clean Mo(110), surface Mo atom (bonded to 10 Mo, and to C and O of the adsorbate; 0.1 Å above the adsorbate-free surface's top heavy atom; one of 6 alike) beside the adsorbed product of the step W(CO)5* → W(CO)4* + CO* (earlier: W(CO)6 dissociates at its bond to CO), coverage 0.89 per nm² | PBEsol ΔSCF on r²SCAN+rVV10 geometries (remark: its lab check passed, but had no case like this; the product may have lower forms) | Mo 3d5/2 core-level binding energy relative to E_F (calibrated against one experimental peak): 227.79 eV | Mo 3d5/2 relative binding energy (substrate line set to zero): -0.10 eV